Crystal; System; Theory; Remark; Result
W on Ga's site with added H near the interface of amorphous SiO2 on amorphous InGaZnO4 (model 2); 2.5 Å into the amorphous InGaZnO4 from interface 1; TASK; "one site in one model; the glass itself may hold the carrier; the passivant doesn't stay bonded at the defect; includes a wider rearrangement of the stack; an unsure charge correction; its depth differs with its charge; the same calculation in HSE06 missed its lab check"; Et − Ev (+4/+2), a-InGaZnO4 2.17 eV
a Ga vacancy near the interface of amorphous Al2O3 on amorphous InGaZnO4; 0.4 Å into the amorphous InGaZnO4 from interface 1; HISS; "one site in one model; the defect moves or rebonds away from this site; includes a wider rearrangement of the stack; the same calculation in HSE06 missed its lab check"; Et − Ev (+3/+1), a-InGaZnO4 1.11 eV